Calculated properties

[PBE0] cubic Mg2Ge, on the lattice of Mg2Si: calculated minimum vertical band gap = 2.538 eV [expt.: unstrained Mg2Ge (antifluorite, Fm-3m): smallest direct gap = 1.64 eV (E0 transition at k = 0, tentative assignment, electroreflectance)]
[PET-OMat-S (machine-learned potential)] Au4AgPdSn6 intermetallic in #156: elastic stiffness constant C44 = 23.05 GPa, ν_H = 0.393, longitudinal acoustic velocity (polycrystalline average) = 2.973 km s⁻¹, transverse sound velocity v_t of the polycrystalline aggregate = 1.248 km s⁻¹, Debye characteristic temperature from elastic data = 147.0 K